Calculated properties

a-SiO2 with an OH site density of 4.1 sites/nm², reaction [C4H9O3P]H* + Hf(OtBu)4 → [C4H9O3P]Hf(OtBu)3* + tBuOH (Hf(OtBu)4 = tetrakis(tert-butoxo)hafnium) at a full inhibitor layer of butylphosphonic acid (bound by BuPO3H2 + OH* → PC4H10O3* + H2O; 3.4 per nm²), less one molecule per cell,, surface cell area 1.45 nm², p = 10 Pa by transition-state theory on r2SCAN+rVV10 (remark: not checked against measurements; a chelated product may be lower; an upper limit; one patch of a glass that a learned potential made; the slab has a lower form; with estimated vibrations) => kB T² d ln k_des/dT for the gaseous product at 250 °C 0.72 eV, base-10 logarithm of the Arrhenius A factor for release of the gaseous product from the surface, in s⁻¹, at 250 °C 17.4, log10 of the desorption rate constant of the gaseous product in s⁻¹ at 250 °C 10.4